binary-encounter-Bethe (BEB) theory on G0W0 levels//ωB97X-D3(BJ) predicts that gaseous Si(NMe2)2(OMe) (name: bis(dimethylamido)(methoxo)silicon) (remark: not checked against measurements) has a Maxwellian electron-impact ionization rate coefficient at Te = 2 eV of 1e-15 m³/s, a Maxwellian electron-impact ionization rate coefficient at Te = 3 eV of 6.5e-15 m³/s, a Maxwellian electron-impact ionization rate coefficient at Te = 5 eV of 3.7e-14 m³/s and a Maxwellian electron-impact ionization rate coefficient at Te = 10 eV of 1.8e-13 m³/s.

r2SCAN+rVV10 gives P42/nmc-phase ZrO₂ whose cation sites are 12.5% Y and whose O sites are 3.12% vacant, the vacancies compensating the dopant (epitaxial constraint: polar phase (111), biaxial strain -2%, orientation of lowest energy for this phase, 1 SQS, Zr₂₈Y₄O₆₂) a σ∥ (mean in-plane stress, tensile positive) of -2.6 GPa.

binary-encounter-Bethe (BEB) theory on G0W0 levels//ωB97X-D3(BJ) predicts that gaseous OEt (name: ethoxyl radical) (remark: this method missed its lab check; a structure keeps a stray imaginary mode) has a peak total electron-impact ionisation cross-section of 7.27 Å².

DD-PBE0 on HSE06 geometries predicts that H at an interstitial site complexed with Zr incorporated on the Al sublattice in wurtzite aluminum nitride (charge -1, spin 1/2, about Cs symmetry, nucleus: Al with 4 N at 1.81 to 1.90 Å, 3.23 Å from the atom with the most spin, mean of 2 alike) has a Voronoi spin population of the atom of 0.012 electrons.

DFT-HSE06 gives C on O's site next to Ga on Zr's site in monoclinic ZrO2 [P21/c] (charge 0, spin 1/2, on the O site with 3 Zr at a mean 2.09 Å, about C1 symmetry, nucleus: O with 3 Zr at 2.10 to 2.19 Å, 2.77 Å from the atom with the most spin) (remark: this charge is never the stable one) an isotropic hyperfine parameter a for ¹⁷O of -13.0 MHz, an axial component of the ¹⁷O hyperfine tensor, (A∥ − A_iso)/2 of -5.53 MHz, a nuclear quadrupole coupling constant of ¹⁷O of 0.72 MHz, a quadrupole asymmetry parameter of 0.69, a Voronoi spin population of the atom of 0.036 electrons and a l = 0 projected spin population in the atom's PAW sphere of 0.002 electrons.

r2SCAN+rVV10 predicts that the reaction N (adatom) + Sb (top layer) → N (top layer) + Sb (adatom) (incorporation of an adatom) on clean (110) surface of GaSb (cell cross-section 1.58 nm² parallel to the surface) has a mean bond length ⟨d(N–host)⟩ in the adatom configuration of 1.96 angstrom.

ωB97X-D3(BJ) gives the reactant complex of the gas-phase oxidative addition Rh(hfac)(CO) + CH3OH → RhH(CH3O)(hfac)(CO) (singlet; hfac: hexafluoroacetylacetonate) a ΔS(298 K, 1 bar) relative to separated reactants of -162.8 J/(mol K) and a Hirshfeld charge of the first reactant fragment of -0.21 e.

RPBE gives a single Fe adatom at a close-packed step of Rh(100) (remark: the same calculation in r2SCAN+rVV10 missed its lab check on barriers) an activation energy for adatom hopping on the upper terrace of 0.825 eV, a hopping activation energy along the base of the step of 0.622 eV, a step-down diffusion barrier via the hopping mechanism, relative to the upper-edge site of 1.111 eV, an Ehrlich–Schwoebel barrier for hopping (step-descent saddle energy minus terrace saddle energy) of 0.407 eV, an energy barrier for an adatom at the upper step edge to descend by exchange with a step-edge atom of 0.929 eV and a Schwoebel barrier for exchange at the step edge (descent saddle less terrace saddle) of 0.224 eV.

RPBE//rev-vdW-DF2 predicts that the reaction SiI2N(CH3)2* → SiIN(CH3)2* + I* on Si-terminated Mo5Si3(110) (remark: not checked against measurements) has a reaction energy for separately adsorbed reactants and products of -1.12 eV.

PBEsol on HSE06 geometries predicts that H at an interstitial site complexed with N incorporated on the O sublattice in θ-alumina (charge -1, spin 1/2, on the O site with 3 Al at a mean 1.83 Å, about Cs symmetry, nucleus: O with 4 Al at 1.84 to 2.00 Å, 2.38 Å from the atom with the most spin, mean of 2 alike) (remark: this charge is never the stable one) has an isotropic hyperfine parameter a for ¹⁷O of -57.8 MHz, an axial component of the ¹⁷O hyperfine tensor, (A∥ − A_iso)/2 of -3.15 MHz, a nuclear quadrupole coupling constant of ¹⁷O of -0.81 MHz and a Voronoi spin population of the atom of 0.029 electrons.

optB88-vdW//rev-vdW-DF2 gives the reaction CO2* → CO* + O* on Ru/Si-terminated CsCl-type RuSi(110) precovered with 6.2 CO per nm² (0.97 nm² cell) (remark: not checked against measurements) a reaction energy for separately adsorbed reactants and products of -0.77 eV.

r2SCAN+rVV10//rev-vdW-DF2 gives the bond scission step SiHCl₃* → SiHCl₂* + Cl* on the Ni/Si-terminated (111) facet of NiSi decorated with Ni adatoms at 7.8 nm⁻² (1.16 nm² of surface per periodic cell) (remark: the same calculation in rev-vdW-DF2 missed its lab check on clean surfaces' barriers; only an estimate, as no saddle converged) a transition-state energy relative to the gas-phase reactant of -1.76 eV.